First-principles data

AgCd2InS4 (space group Pmn21), temperature: 300 by r2SCAN+rVV10 => phonon thermal conductivity κ_ph in the direction where it is highest, from the Boltzmann equation with r2SCAN at 300 K 1.95 W m-1 K-1, isotope-pure κ_ph at T = 300 K, averaged over directions (BTE, r2SCAN) 1.89 W m-1 K-1, proportion of heat-carrying phonon scattering due to four-phonon interactions in an r2SCAN BTE calculation at 300 K 32.9 %, mean free path above which phonons carry half of the heat at 300 K (Boltzmann transport, r²SCAN) 40.3 nm, lattice contribution to the thermal conductivity along a at 300 K (Boltzmann transport, r2SCAN functional) 1.80 W m-1 K-1, b-axis lattice thermal conductivity at 300 K from the Boltzmann transport equation with r2SCAN 1.88 W m-1 K-1
ZnInAsSe (space group #160) by r2SCAN+rVV10 => phonon thermal conductivity κ_ph in the direction where it is highest, from the Boltzmann equation with r2SCAN at 300 K 10.60 W m-1 K-1
GaAlO3 (space group #33) by r2SCAN meta-GGA => phonon thermal conductivity κ_ph in the direction where it is highest, from the Boltzmann equation with r2SCAN at 300 K 4.85 W m-1 K-1
zinc blende AlAs by r2SCAN meta-GGA => phonon thermal conductivity κ_ph in the direction where it is highest, from the Boltzmann equation with r2SCAN at 300 K 101.92 W m-1 K-1, relative increase in r²SCAN κ_lat at T = 300 K on removing phonon-isotope scattering 0 %
Ba3SiO5 (space group #140) by r2SCAN meta-GGA => phonon thermal conductivity κ_ph in the direction where it is highest, from the Boltzmann equation with r2SCAN at 300 K 1.41 W m-1 K-1
Ca2BiO2(AsO4) (space group #36) by r2SCAN meta-GGA => phonon thermal conductivity κ_ph in the direction where it is highest, from the Boltzmann equation with r2SCAN at 300 K 2.62 W m-1 K-1
defect chalcopyrite ZnIn2Te4 by r2SCAN+rVV10 => phonon thermal conductivity κ_ph in the direction where it is highest, from the Boltzmann equation with r2SCAN at 300 K 3.60 W m-1 K-1, lattice thermal conductivity relative to bulk for a grain size of 50 nm at 300 K (dispersion-corrected r2SCAN) 46.4 %
InAsO4 (space group P21/c) by r2SCAN meta-GGA => phonon thermal conductivity κ_ph in the direction where it is highest, from the Boltzmann equation with r2SCAN at 300 K 11.64 W m-1 K-1
columbite-type MgV2O6 by r2SCAN meta-GGA => phonon thermal conductivity κ_ph in the direction where it is highest, from the Boltzmann equation with r2SCAN at 300 K 7.05 W m-1 K-1
BaCuSiTe3 (space group #7) by r2SCAN meta-GGA => phonon thermal conductivity κ_ph in the direction where it is highest, from the Boltzmann equation with r2SCAN at 300 K 0.37 W m-1 K-1
BaCu2SnSe4 (space group #40) by r2SCAN+rVV10 => phonon thermal conductivity κ_ph in the direction where it is highest, from the Boltzmann equation with r2SCAN at 300 K 1.55 W m-1 K-1
Cu2ZnSiTe2Se2 (space group #5), temperature: 300 by r2SCAN meta-GGA => phonon thermal conductivity κ_ph in the direction where it is highest, from the Boltzmann equation with r2SCAN at 300 K 4.31 W m-1 K-1, isotope-pure κ_ph at T = 300 K, averaged over directions (BTE, r2SCAN) 3.84 W m-1 K-1, proportion of heat-carrying phonon scattering due to four-phonon interactions in an r2SCAN BTE calculation at 300 K 14.0 %, mean free path above which phonons carry half of the heat at 300 K (Boltzmann transport, r²SCAN) 92.2 nm, lattice contribution to the thermal conductivity along a at 300 K (Boltzmann transport, r2SCAN functional) 3.32 W m-1 K-1, b-axis lattice thermal conductivity at 300 K from the Boltzmann transport equation with r2SCAN 3.78 W m-1 K-1